Calculated properties

* decomposition of surface-bound CH3CHCH2 to surface-bound CH2CHCH2 and hydrogen adatom on Mo(111): optB88-vdW//rev-vdW-DF2 (remark: not checked against measurements) reaction energy (each species adsorbed separately) -0.28 eV
* the reaction RuO(C2H4)F3* → RuOF3* + C2H4* on Ru(0001): RPBE//rev-vdW-DF2 (remark: this method puts whole depositions too far uphill) reaction energy (each species adsorbed separately) -0.61 eV